Calculations on a Si dangling bond bonded to two Si atoms and one O atom near the SiO2/strained Si0.75Ge0.25(001) interface, Si0.75Ge0.25 at the in-plane lattice constant of Si (0.7 Å into the Si0.75Ge0.25 from interface 2, total charge 0, reaction: Si• + H2O → Si-OH + H) with HISS (remark: one path at one site in one model; the released atom ends up bonded, not free; an end point may not be fully relaxed; the path dips below its start; not checked against measurements) yield an EIS relative to neutral DB + H2O(g) of 1.05 eV.